Computed values

Ag2CdSiSe3Te in Cm
functional: HSE06
computed widest gap near the Fermi level: 1.243 eV
computed gap between filled and empty levels: 1.243 eV

Pb2CdSe2Te in Immm
functional: optB86b-vdW
remark: doubtful: it includes the strain energy of another functional's geometry
energy of formation: -0.45 eV per atom

ZrSb in Cmcm, neutral Zr vacancy (10-fold site), 36-atom cell, Sb-rich
functional: LDA
remark: doubtful: it includes the strain energy of another functional's geometry
defect formation energy: 1.74 eV

MnBiVO5 in P-1, tungsten-for-vanadium substitution (W(V)), site fraction 1/4
functional: r2SCAN
net spin moment of the cell: 1 μB
largest spin moment on one atom: 4.287 μB

ordered PtSSe0.8Te0.2 in P3m1, neutral platinum-on-selenium antisite defect (Pt(Se)) (site 3 of 4), 45 atoms/cell
functional: r2SCAN+D3(BJ)-ATM
density of states within about 0.4 eV of the Fermi level: 0.182 states/eV per atom

K2ScRuO6 in Fm-3m, neutral Sc-on-K antisite, 40-atom cell
functional: r2SCAN+rVV10
density of states within about 0.4 eV of the Fermi level: 0.452 states/eV per atom

Cs2Sb2Al2O7 in P-3m1, (10-10) surface plane, thickness t = 9.9 Å
functional: PBEsol
computed band gap: 0.91 eV

ordered Mg0.25Cd0.75S0.75Se0.25 in Cm, neutral vacancy on the cadmium sublattice (V(Cd)) (next to 2 S and 2 Se), 48 atoms/cell
functional: sX-LDA
computed widest gap near the Fermi level: 1.206 eV
net spin moment of the cell: 2 μB
largest spin moment on one atom: 0.406 μB

Hf6InN in R-3, (11-20) surface plane, thickness t = 4.2 Å
functional: PET-OMat-S (machine-learned potential)
surface energy: 1.74 J/m²

Sc6In2O in Fm-3m, (111) surface plane, thickness t = 10.3 Å
functional: LDA
density of states within about 0.2 eV of the Fermi level: 1.333 states/eV per atom

HgZn2Se2Te in P3m1, (11-20) surface plane, thickness t = 4.2 Å
functional: HISS
computed band gap: 3.00 eV

GaAl4As2Sb3 in I-4m2
functional: PET-OMat-S+D3(BJ) (machine-learned potential)
elastic constant C44: 41.12 GPa
Poisson's ratio (Hill average): 0.273
Vickers hardness (empirical estimate): 4.787 GPa
longitudinal speed of sound in a polycrystal: 4.838 km/s
transverse speed of sound in a polycrystal: 2.704 km/s
elastic Debye temperature: 300.5 K

BaPdInGa in R3m, (11-20) surface plane, thickness t = 4.5 Å
functional: optB88-vdW
remark: doubtful: it includes the strain energy of another functional's geometry
surface energy: 0.78 J/m²

V5Ru6Si in Cmmm, neutral V vacancy (next to 8 Ru), 36-atom cell, from the pure elements
functional: optB86b-vdW
remark: doubtful: it includes the strain energy of another functional's geometry
defect formation energy: 1.52 eV

ordered PbSnSe1.5Te0.5 in Pmmm, neutral vacancy on the tellurium sublattice (V(Te)), 32-site supercell, all Δμ = 0 relative to the elemental phases
functional: PBEsol
defect formation energy: 1.79 eV

In2Ga2Al3Sb7 in Imm2
functional: sX-LDA
computed widest gap near the Fermi level: 0.689 eV
computed gap between filled and empty levels: 0.689 eV

Ta5Mo4 in I4/mmm, (101) surface, 12.1 Å film
functional: r2SCAN+SOC
work function: 3.82 eV

NiSn, film, in (11-20) orientation,, slab thickness of about 14 Å
functional: LDA
work function: 4.72 eV

TaCrAlC in P63mc, (10-10) surface plane, thickness t = 10.3 Å
functional: AM05
net moment: 0.19 μB per atom

Ag4Al5 in I4/mmm
functional: HSE06
remark: doubtful: it includes the strain energy of another functional's geometry
energy of formation: 0.02 eV per atom

ordered Ba0.5Sr0.5SnF6 in R-3m
functional: PBEsol
volume: 14.3 Å³ per atom

Ni2GaGe2 in Pmmn, (100) surface plane, thickness t = 8.0 Å
functional: HSE06
remark: doubtful: it includes the strain energy of another functional's geometry
surface energy: 0.94 J/m²

CaTi3Bi4 in Fmmm, vanadium-for-titanium substitution (site 2 of 2), site fraction 1/12
functional: HSE06
density of states within about 0.4 eV of the Fermi level: 0.290 states/eV per atom

NbMoCr2C2 in P4mm, (110) surface plane, thickness t = 6.5 Å
functional: TM
remark: doubtful: it includes the strain energy of another functional's geometry
surface energy: 2.22 J/m²